low-density amorphous InGaZnO₄ (5.24 g/cm³), O atom (bonded to 3 Ga and 1 Zn; to 1 In, 2 Ga and 1 Zn without the defect; 3.84 Å from the defect) at an O vacancy (charge +2; the missing O was bonded to 1 Ga and 2 Zn; nearest metals Zn at 1.9 Å, Zn at 2.0 Å, Ga at 2.2 Å, Zn at 3.3 Å and Ga at 3.5 Å) / LAK on r2SCAN geometries (remark: such values missed their lab check; a learned potential made the glass) / C_Q(¹⁷O): 4.33 MHz